Calculated properties

1. NbW2Mo intermetallic in F-43m: TASK D(E) averaged from about 0.2 eV below to about 0.2 eV above E_F 0.404 states/eV per atom, average band velocity magnitude at E_F 8.161 10⁵ m/s
2. YPd2Al3 intermetallic in P6/mmm, Cd_Al, 1 in 18: r²SCAN+rVV10 substitution energy 1.0 eV
3. θ-Al2Cu in I4/mcm, Cd_Cu, 25% Cd: r2SCAN a-axis length 6.142 Å, c 4.958 Å, average distance from the dopant site to its 10 nearest neighbors 2.699 Å, ΔV/V (per-atom volumes) 8.254 %
4. SrNi6P2 in P4/mmm, neutral Ni interstitial, 36-atom cell: r²SCAN+rVV10 D(E) averaged from about 0.4 eV below to about 0.4 eV above E_F 0.889 states/eV per atom, spin polarization near the Fermi level -27.55 %, highest spin moment of any atom 0.873 μB
5. In6Se5S in P3m1, Zn substituting for In (site 2 of 6), 1 in 18: rVV10 calculated HOMO-LUMO energy gap ΔE_HL 0.000 eV
6. lanthanum aluminum silicide La2AlSi2 in P4/mbm, La_Al^0, 30-atom cell: BEEF-vdW D(E) averaged from about 0.4 eV below to about 0.4 eV above E_F 0.523 states/eV per atom
7. Sc3Zn2Ga intermetallic in P4/mmm, (110) surface, 4.7 Å film: HSEsol work function 3.8 eV
8. Al7P6As in R3m, V_P^0 (site 5 of 6), 56-atom cell, from the pure elements: HSE06 (remark: doubtful: it includes the strain energy of another functional's geometry) E_form 4.5 eV
9. vanadium molybdenum antimonide VMoSb4 in Cm, As_Sb (next to 2 Mo, 3 Sb and 1 V), 1 in 24: r2SCAN a-axis length 10.01 Å, unit cell dimension b 3.611 Å, c 8.087 Å, average distance from the dopant site to its 6 nearest neighbors 2.751 Å, ΔV/V (per-atom volumes) -1.033 %
10. Ru4CoAl5 intermetallic in P4/mmm, (110) surface, 4.2 Å film: r2SCAN work function 4.7 eV
11. ordered Hf0.5Ti1.5Cu in P4mm, V_Cu^0 (13-fold site), 24-atom cell: r2SCAN D(E) averaged from about 0.4 eV below to about 0.4 eV above E_F 0.701 states/eV per atom
12. Zr2PtGa3 intermetallic in P63/mmc, Ga_Pt^0, 36-atom cell, from the pure elements: PBEsol E_form 1.3 eV
13. In2GaPAs2 in Pm, In_Ga^0 (next to 3 As and 1 P), 24-atom cell: r2SCAN average outward breathing displacement of the defect's nearest neighbours 0.119 Å, maximum displacement of a host atom from its unrelaxed position 0.141 Å
14. Ca6Zn5Ga intermetallic in Cmmm: HISS D(E) averaged from about 0.4 eV below to about 0.4 eV above E_F 0.481 states/eV per atom
15. iron bismuth oxide Fe2Bi5O12 in P-1, Se_O (site 3 of 4), 1 in 24: r2SCAN (remark: not the ground state) a-axis length 6.072 Å, unit cell dimension b 7.088 Å, c 7.496 Å, average distance from the dopant site to its 4 nearest neighbors 2.805 Å
16. iridium germanide IrGe4 in P3121, Mg_Ir, 1 in 6: HISS D(E) averaged from about 0.4 eV below to about 0.4 eV above E_F 0.220 states/eV per atom
17. Cu5In intermetallic in P-62m, (10-10) surface, 11.9 Å film: r2SCAN ⟨d_NN⟩ 2.515 Å, film thickness measured between the outermost atomic centers 10.40 Å, closest atom–atom distance 2.402 Å
18. BiTeSeCl4 in P-1: r²SCAN+D3(BJ) V/N 31 Å³ per atom
19. Ba2Pd4SnSb3 in P-4m2, neutral Sb vacancy (4-fold site), 30-atom cell, from the pure elements: SevenNet-0 (machine-learned potential) E_form 1.5 eV
20. scandium manganese carbide Sc2MnC2 in C2/m: SOGGA (remark: doubtful: it includes the strain energy of another functional's geometry) formation enthalpy -0.4 eV per atom
21. RbCdIrCl6 in P312: r2SCAN (remark: doubtful) conduction-band effective mass 5.00 mₑ
22. palladium gold selenide Pd2AuSe3 in P-3m1, Cu_Au, 1 in 6: r2SCAN substitution energy 0.3 eV
23. manganese germanide Mn5Ge, (100) surface slab, about 7 Å thick: r2SCAN calculated energy band gap 0.0 eV
24. Hf4RhPd in Cmmm, (100) surface, 4.6 Å film: PBEsol calculated energy band gap 0.0 eV